Computed values

[r²SCAN+rVV10] TiN(001) deposited on LaAlO3(11−20) (remark: this method failed a lab check: a work of adhesion's change between two substrates): work of separation = 1.14 J/m2, Wad (capped at 2γ_metal) = 1.14 J/m2, equilibrium wetting angle θeq = 111 °
[dielectric-dependent PBE0] a-Si0.8Ta0.2O1.8N0.2/4H-SiC gate stack (remark: a learned potential made the glass): calculated Eg (insulator) = 7.414 eV